{"compound": "C interstitial near the nitrided SiO2/4H-SiC interface on the polar faces", "system": "5.6 Å into the amorphous SiO2 from interface 2, the C face, (000-1), of 4H-SiC against nitrided SiO2, bonded to 2 O + 1 Si at charge +2, bonded to 1 O + 2 Si at charge -2", "method": "HSE", "remark": "one site in one model; this method missed its lab check", "isotropic hyperfine constant a_iso for C-13 on the atom carrying the most spin, charge state +1 [MHz]": 170.4}